Computed values

| Formula | Symmetry | System | Functional | Result |
|---|---|---|---|---|
| tetragonal Cd4 Hg1 Te5 | I-4 | - | Stillinger-Weber (force field) | incompressibility 43 GPa |
| tetragonal Cd1 Li1 Na1 Sn1 Te4 | I-4 | - | rVV10 | average electron effective mass 0.19 m_e |
| orthorhombic Ag4 Ga1 In1 Zn2 | Cmmm | +1.5% [001] uniaxial strain | DFT (r2SCAN) | volume 17.1 A^3/atom |
| rhombohedral La1 Se2 Tl1 | R-3m | in the SmTlSe2 lattice | PBEsol+U | calculated E_gap 1.10 eV |
| trigonal In1 Na1 Se2 | P-3m1 | (0001) in-plane biaxial strain of -3%, no out-of-plane cell relaxation | DFT-PBEsol | strain energy per atom 17.09 meV atom⁻¹; avg. in-plane stress (+ = tension) -4.089 GPa |
| cubic Ba2 O6 Sc1 Zr1 | Fm-3m | - | DFT (r2SCAN) | volume 14.8 A^3/atom |
| orthorhombic Hf1 O4 Zr1 | Pmmn | superlattice with 2/2 periodicity | DFT (r2SCAN) | volume 11.2 A^3/atom |
| rhombohedral Cu1 Ga1 O6 Si2 | R32 | - | SevenNet-0 (machine-learned potential) | stiffness matrix element C44 78.81 GPa; Poisson's ratio (Hill) 0.406; longitudinal wave velocity of the polycrystalline aggregate 7.120 km/s; polycrystalline shear wave velocity 2.830 km/s; elastic Debye temperature θD 462.4 K |